low-density amorphous structure of InGaZnO₄ at 5.24 grams per cubic centimetre, Ga atom (bonded to 4 O; 3.65 Å from the defect) at interstitial H (charge -1; as H on metal; nearest metals Zn at 1.7 Å, Zn at 1.8 Å, Zn at 2.9 Å, In at 3.0 Å and Ga at 3.6 Å)
functional: DFT (r2SCAN)
remark: such values missed their lab check; a learned potential made the glass; usually not the lowest form at this charge; includes a lasting rearrangement of the glass
NQCC C_Q for Ga-71: 5.7 MHz
asymmetry parameter of the nuclear quadrupole interaction: 0.64